First-principles data

| Crystal | Method | Result |
|---|---|---|
| oxygen adsorbed on Rh(111) after dosing 530 L O2 at 300 K | kinetic Monte Carlo on r2SCAN (VASP) | surface coverage of O atoms 0.48 ML |
| interfacial Ge migration in Si(001)/SiO2 (model A, path O-Si⁴⁺-O, site 17, Si-O-Si angles 142°, 165°) | HSE06 (VASP, on relaxed structures, arrangements: 3, test path: True) | migration barrier 0.85 eV |
| B-doped a-Co0.50Si0.50/Si contact sample 1 (dopant on Si site 1, layer 1, coordination: 3 Co + 2 Si) | r2SCAN (VASP, unrelaxed, k points: 2, spin: False) | E_seg relative to the bulk -0.59 eV; electron injection barrier shift 0.01 eV |
| O-covered Nb–Ir–Nb(110) surface under a strain of -2% | RPA (VASP) | O adsorption energy (θ = 1/2 → 1 ML) -4.01 eV |
| O_ads on Ir(111) covered with one monolayer of Co (strain = -4.8%) | the mean of r2SCAN and BEEF-vdW | O adsorption energy at 1/4 ML coverage -2.89 eV; E_ads(O) from 1/4 to 1/2 ML -2.17 eV; O adsorption energy (θ = 1/2 → 1 ML) -1.76 eV; work function shift at 1/4 ML coverage 0.56 eV; energy of interchanging the first and second layers of the O-covered surface 0.37 eV/atom |
| Sn-doped a-Ti0.50Si0.50/Si contact sample 10 (dopant on Si site 2, layer 1, coordination: 2 Ti + 2 Si) | r2SCAN (our DFT code, unrelaxed, k points: 2, spin orbit: False) | E_seg relative to the bulk -0.91 eV; electron injection barrier shift -0.006 eV |
| Σ13(134) GB in Ir with C_i (site 3) + F_Ir (roomy site) + N_Ir (tight site) | r2SCAN (our DFT code, on a learned potential's structure, mesh ang: 24, spin orbit: True) | ΔE_seg per defect -0.71 eV; boundary energy γ 0.93 J/m2 |
| oxygen adsorbed on W(110) after dosing 300 L O2 at 600 K | kinetic Monte Carlo on the mean of r2SCAN and BEEF-vdW | surface coverage of O atoms 1 ML |
| As for Si in plane 1 (site 2, with 2 Mo and 3 Si as neighbours) at a contact of amorphous Mo0.33Si0.67 on Si, sample 1 | r2SCAN (VASP, unrelaxed, k points: 2) | E_seg relative to the bulk -0.31 eV; electron injection barrier shift -0.102 eV |
| Si(+3)–Ge–O pathway for silicon migration, with substitutional Ge at another Si(+3) position, in noncrystalline SiO2 with an oxygen vacancy (entry 6: Si–Si = 2.32 Å, Si–O–Si = 155°) under an applied strain of -2.2% | r2SCAN (VASP, relaxed, arrangements: 3, force limit: 0.015) | ΔE of the hop -0.900 eV |
| Sb for Ge in plane 3 (site 2, with 3 Ge and 1 Si as neighbours) at a contact of amorphous Ni0.50(Si,Ge)0.50 on Si0.5Ge0.5, sample 3 | HSE06 + spin-orbit coupling | E_seg relative to the bulk -0.88 eV; electron injection barrier shift -0.438 eV |
| Si⁰–Si³⁺–O pathway for silicon migration in model A of the Si(110)–SiO2 interface (case 7: r_Si–Si = 2.34 Å, θ_Si–O–Si = 131°) | r2SCAN (VASP, on a learned potential's structure, mesh: 2) | ΔE of the hop -0.04 eV |
| Sn substituting for Si in atomic plane 3 of the interface between amorphous Ti0.33(Si,Ge)0.67 and Si0.5Ge0.5 (site 2, coordinated by 1 Ge and 3 Si, sample 4) | r²SCAN | volume change on adding the dopant 7.81 Å^3; residual energy E_res after removing the dopant 0.00070 eV; absolute residual volume change after dopant removal 0.24 Å^3 |
| Σ3 (110) twist grain boundary in Cu with substitutional C at the tight site | LDA (SIESTA, on a learned potential's structure, single-ζ) | specific resistance 0.512 fΩ m² |
| Cu Σ5(210) grain boundary with substitutional O at the loose site and a vacancy at the tight site | r2SCAN (our DFT code, on a learned potential's structure, cutoff ev: 550, lead ang: 28, mesh ang: 36, transmission mesh ang: 130) | specific resistance 1.257 fΩ m² |
| Se-for-Si substitution at plane 2, site 2 (4-fold coordinated by Si) in a-Ni0.50Si0.50-on-Si contact sample 4 | a tunnelling model on r2SCAN (VASP, unrelaxed) | log10(ρc [Ω·cm²]) -9.44 |
| oxygen adsorbed on Ir(111) strained by +5% | the mean of r2SCAN and BEEF-vdW | O adsorption energy at 1/4 ML coverage -2.14 eV; E_ads(O) from 1/4 to 1/2 ML -1.46 eV; O adsorption energy (θ = 1/2 → 1 ML) -1.04 eV; energy of interchanging the first and second layers of the O-covered surface 0.00 eV/atom |
| Sb hopping along Si⁴⁺-O-Si⁴⁺ in amorphous SiO2, model A (across 1: Si-O-Si 119°) | PET-MAD (a learned potential) | migration barrier 0.25 eV |
| O on Al(111) | HSE06 (our DFT code, free layers: 2, k points: 16, layers: 4) | O adsorption energy at 1/4 ML coverage -4.40 eV; work function shift at 1/4 ML coverage -0.13 eV |
| oxygen on a monolayer of Os on Ru(0001) | the mean of r2SCAN and BEEF-vdW | O adsorption energy at 1/4 ML coverage -2.49 eV; wavenumber of the perpendicular mode of adsorbed O at 1/4 ML 518 cm⁻¹; energy of interchanging the first and second layers of the O-covered surface -0.17 eV/atom |
| oxygen adsorbed on V(110) after dosing 100 L O2 at 350 K | kinetic Monte Carlo on BEEF-vdW (VASP) | surface coverage of O atoms 1 ML |
| B diffusion step along the Si²⁺–O–Si⁴⁺ path across bridge #29 (160° angle at O) at the model B Si(001)–SiO2 interface | HSE06 (VASP, on relaxed structures, arrangements: 3, test path: True) | migration barrier 0 eV |
| sample 2 of the Si0.5Ge0.5/amorphous Ti0.33(Si,Ge)0.67 junction with Si replaced by Al at site 2 of plane 1 (neighbour shell of 1 Ti, 2 Ge and 2 Si) | r2SCAN (our DFT code, on VASP's structure) | E_seg relative to the bulk -0.33 eV; electron injection barrier shift 0.180 eV |
| O atom jumping along Si(0)–Si(III)–O in Si(110)/SiO2 interface model H (entry 52, d(Si–Si) = 2.31 Å, ∠Si–O–Si = 146°) at a strain of +1.0% | HSE06 (CP2K, on relaxed structures, auxiliary basis: admm-tz2p) | defect formation energy relative to the atom in c-Si -1.26 eV |